DFT results

Task: estimate the GGA-PBE result for Mg3Zn4O7 (R3m) (+2% biaxial strain in the (11-20) plane).
Answer: cell volume per atom 13 Å^3/atom

Task: estimate the GGA-PBE result for Co3IrRu2Ta2 (C2/m) ((001) in-plane biaxial strain of +1.5%, no out-of-plane cell relaxation).
Answer: density of electronic states g(E) within roughly 0.2 eV on either side of the Fermi level 1.003 states/eV per atom

Q: What does revTPSS give for InGaAsSb (R3m) (uniaxially strained by +3% along [0001])?
A: The cell volume per atom is 29 Å^3/atom.

Task: estimate the r²SCAN result for Tc2Sr3O8 (R-3m) (with the lattice vectors of Sr3Mn2O8).
Answer: average nearest-neighbor distance 1.943 Å and ⟨d⟩ from the Tc site to its 4 NNs 1.802 Å